Simulation summary

binary-encounter-Bethe (BEB) theory on G0W0 levels//ωB97X-D3(BJ) gives gaseous GaMe2Ph (name: dimethyl(phenyl)gallium) (remark: not checked against measurements) a Maxwellian electron-impact ionization rate coefficient at Te = 2 eV of 8.2e-16 m³/s, a Maxwellian electron-impact ionization rate coefficient at Te = 3 eV of 6e-15 m³/s, a Maxwellian electron-impact ionization rate coefficient at Te = 5 eV of 3.6e-14 m³/s and a Maxwellian electron-impact ionization rate coefficient at Te = 10 eV of 1.8e-13 m³/s. binary-encounter-Bethe (BEB) theory on G0W0 levels//ωB97X-D3(BJ) gives gaseous AlH2(OSiMe3) (name: dihydrido(trimethylsiloxo)aluminium) (remark: not checked against measurements) a Maxwellian electron-impact ionization rate coefficient at Te = 2 eV of 3.3e-16 m³/s, a Maxwellian electron-impact ionization rate coefficient at Te = 3 eV of 3.2e-15 m³/s, a Maxwellian electron-impact ionization rate coefficient at Te = 5 eV of 2.3e-14 m³/s and a Maxwellian electron-impact ionization rate coefficient at Te = 10 eV of 1.3e-13 m³/s. binary-encounter-Bethe (BEB) theory on G0W0 levels//ωB97X-D3(BJ) gives gaseous SbCl5 (name: antimony pentachloride) (remark: not checked against measurements) a Maxwellian electron-impact ionization rate coefficient at Te = 2 eV of 3.1e-16 m³/s, a Maxwellian electron-impact ionization rate coefficient at Te = 3 eV of 3.3e-15 m³/s, a Maxwellian electron-impact ionization rate coefficient at Te = 5 eV of 2.5e-14 m³/s and a Maxwellian electron-impact ionization rate coefficient at Te = 10 eV of 1.4e-13 m³/s. binary-encounter-Bethe (BEB) theory on G0W0 levels//ωB97X-D3(BJ) predicts that gaseous ZrH2Cl2 (name: dichlorodihydridozirconium) (remark: not checked against measurements) has a Maxwellian electron-impact ionization rate coefficient at Te = 2 eV of 2.4e-16 m³/s, a Maxwellian electron-impact ionization rate coefficient at Te = 3 eV of 2.4e-15 m³/s, a Maxwellian electron-impact ionization rate coefficient at Te = 5 eV of 1.7e-14 m³/s and a Maxwellian electron-impact ionization rate coefficient at Te = 10 eV of 8.9e-14 m³/s. binary-encounter-Bethe (BEB) theory on Hartree-Fock orbitals with an ωB97M-V threshold predicts that gaseous Fe(CO)3 (name: tricarbonyliron) (remark: not checked against measurements) has a Maxwellian electron-impact ionization rate coefficient at Te = 2 eV of 3e-16 m³/s and a Maxwellian electron-impact ionization rate coefficient at Te = 3 eV of 1.8e-15 m³/s. binary-encounter-Bethe (BEB) theory on G0W0 levels//ωB97X-D3(BJ) gives gaseous GeH3(SiMe3) (name: (trimethylsilyl)germane) (remark: not checked against measurements) a Maxwellian electron-impact ionization rate coefficient at Te = 2 eV of 4.6e-16 m³/s, a Maxwellian electron-impact ionization rate coefficient at Te = 3 eV of 4e-15 m³/s, a Maxwellian electron-impact ionization rate coefficient at Te = 5 eV of 2.6e-14 m³/s and a Maxwellian electron-impact ionization rate coefficient at Te = 10 eV of 1.4e-13 m³/s. binary-encounter-Bethe (BEB) theory on G0W0 levels//ωB97X-D3(BJ) gives gaseous CClI3 (name: chlorotriiodomethane) (remark: not checked against measurements) a Maxwellian electron-impact ionization rate coefficient at Te = 2 eV of 1.1e-15 m³/s, a Maxwellian electron-impact ionization rate coefficient at Te = 3 eV of 7.9e-15 m³/s, a Maxwellian electron-impact ionization rate coefficient at Te = 5 eV of 4.4e-14 m³/s and a Maxwellian electron-impact ionization rate coefficient at Te = 10 eV of 1.9e-13 m³/s. binary-encounter-Bethe (BEB) theory on G0W0 levels//ωB97X-D3(BJ) predicts that gaseous YCp2 (name: bis(cyclopentadienyl)yttrium) (remark: not checked against measurements) has a Maxwellian electron-impact ionization rate coefficient at Te = 2 eV of 4.9e-15 m³/s, a Maxwellian electron-impact ionization rate coefficient at Te = 3 eV of 1.9e-14 m³/s, a Maxwellian electron-impact ionization rate coefficient at Te = 5 eV of 7.1e-14 m³/s and a Maxwellian electron-impact ionization rate coefficient at Te = 10 eV of 2.6e-13 m³/s. binary-encounter-Bethe (BEB) theory on G0W0 levels//ωB97X-D3(BJ) gives gaseous SiF3(OSiH3) (name: trifluoro(siloxy)silane) (remark: not checked against measurements) a Maxwellian electron-impact ionization rate coefficient at Te = 2 eV of 5.7e-17 m³/s, a Maxwellian electron-impact ionization rate coefficient at Te = 3 eV of 7.6e-16 m³/s, a Maxwellian electron-impact ionization rate coefficient at Te = 5 eV of 7.4e-15 m³/s and a Maxwellian electron-impact ionization rate coefficient at Te = 10 eV of 5.2e-14 m³/s. binary-encounter-Bethe (BEB) theory on G0W0 levels//ωB97X-D3(BJ) gives gaseous RuCpMe(CO) (name: carbonyl(cyclopentadienyl)(methyl)ruthenium) (remark: not checked against measurements) a Maxwellian electron-impact ionization rate coefficient at Te = 2 eV of 1.3e-15 m³/s, a Maxwellian electron-impact ionization rate coefficient at Te = 3 eV of 8.1e-15 m³/s, a Maxwellian electron-impact ionization rate coefficient at Te = 5 eV of 4.2e-14 m³/s and a Maxwellian electron-impact ionization rate coefficient at Te = 10 eV of 1.9e-13 m³/s. binary-encounter-Bethe (BEB) theory on G0W0 levels//ωB97X-D3(BJ) gives gaseous InMeF(dmp) (name: (3-dimethylaminopropyl)fluoro(methyl)indium) (remark: not checked against measurements) a Maxwellian electron-impact ionization rate coefficient at Te = 2 eV of 5.4e-16 m³/s, a Maxwellian electron-impact ionization rate coefficient at Te = 3 eV of 4.5e-15 m³/s, a Maxwellian electron-impact ionization rate coefficient at Te = 5 eV of 3e-14 m³/s and a Maxwellian electron-impact ionization rate coefficient at Te = 10 eV of 1.6e-13 m³/s. binary-encounter-Bethe (BEB) theory on Hartree-Fock orbitals with an ωB97M-V threshold predicts that gaseous Hf(OEt)4 (name: tetraethoxohafnium) (remark: not checked against measurements) has a Maxwellian electron-impact ionization rate coefficient at Te = 2 eV of 5.7e-16 m³/s.